Compound; Space group; Theory; Result
Ca₇Sn₆; Pnma, no. 62; DFT-r2SCAN; "NN Sn–Sn separation 2.87 Å; shortest Ca–Sn bond length 3.12 Å"
MoMn₂Pt₉; P4/mmm, no. 123; DFT-r2SCAN; electronic DOS at the Fermi energy 0.70 per eV per atom